DFT results

We ran HSE06 on CuY3Mg3Si2 (space group P-62m) and found that its theoretical band-gap energy is 0.0 eV.

We ran HSE06 on a (101)-oriented Sn2Ta surface (space group I4/mcm) (4.3 Å thick film) and found that its theoretical band-gap energy is 0.0 eV.

We ran r²SCAN+D3(BJ) on a 2D sheet of Sn3VSSe7 (space group Pm) (number of layers: 1) (remark: doubtful: the gap is so narrow that the bands may be crossed or inverted) and found that its theoretical band-gap energy is 0.1 eV.

When a (001)-oriented CuNi surface (space group I41/amd) (15.7 Å thick film) is calculated with HLE17, the theoretical band-gap energy is 0.0 eV.